DFT results

formula	symmetry	theory	result
BiSc4Te3	I4/mmm, No. 139	r2SCAN+rVV10	Im ε_inter at ħω = 0.5 eV 11; Im ε_inter at ħω = 0.75 eV 4.8; Im ε_inter at ħω = 1 eV 3.9; Im ε_inter at ħω = 1.25 eV 4.4; Im ε_inter at ħω = 1.5 eV 5.2; Im ε_inter at ħω = 2 eV 5.8
Pd2AuIn2	P4/mbm, No. 127	r²SCAN	Im ε_inter at ħω = 3 eV 9.4; Im ε_inter at ħω = 5 eV 6.4
TaPt6Ag	P4/mmm	r²SCAN	Im ε_inter at ħω = 0.5 eV 30; Im ε_inter at ħω = 0.75 eV 40; Im ε_inter at ħω = 1 eV 39; Im ε_inter at ħω = 1.25 eV 39; Im ε_inter at ħω = 1.5 eV 36; Im ε_inter at ħω = 2 eV 40
SrAg3Zn	P63/mmc, No. 194	r²SCAN	Im ε_inter at ħω = 3 eV 4.5; Im ε_inter at ħω = 5 eV 3.4
BaNiRhSb2	I-4m2, No. 119	r²SCAN	Im ε_inter at ħω = 3 eV 5.9; Im ε_inter at ħω = 5 eV 7.0
YIrGa3	Pm-3m, No. 221	r²SCAN	Im ε_inter at ħω = 3 eV 15; Im ε_inter at ħω = 5 eV 11
MgAgAl2	Cmcm	r²SCAN	Im ε_inter at ħω = 0.5 eV 23; Im ε_inter at ħω = 0.75 eV 32; Im ε_inter at ħω = 1 eV 44; Im ε_inter at ħω = 1.25 eV 29; Im ε_inter at ħω = 1.5 eV 28; Im ε_inter at ħω = 2 eV 30
Hf4RhN2	Cmcm	r²SCAN	Im ε_inter at ħω = 3 eV 10; Im ε_inter at ħω = 5 eV 7.5
Ba2Ca3Al3Ge4	P-62m, No. 189	r²SCAN	Im ε_inter at ħω = 3 eV 16; Im ε_inter at ħω = 5 eV 7.1
Sc3AgAl2	P4/mmm, No. 123	r²SCAN	Im ε_inter at ħω = 0.5 eV 36; Im ε_inter at ħω = 0.75 eV 31; Im ε_inter at ħω = 1 eV 26; Im ε_inter at ħω = 1.25 eV 28; Im ε_inter at ħω = 1.5 eV 28; Im ε_inter at ħω = 2 eV 23
Ti4Ru7Ge6	Im-3m, No. 229	r²SCAN	Im ε_inter at ħω = 0.5 eV 95; Im ε_inter at ħω = 0.75 eV 42; Im ε_inter at ħω = 1 eV 19; Im ε_inter at ħω = 1.25 eV 32; Im ε_inter at ħω = 1.5 eV 49; Im ε_inter at ħω = 2 eV 31
Fe2Zn	I41/amd	r²SCAN	Im ε_inter at ħω = 3 eV 11; Im ε_inter at ħω = 5 eV 6.3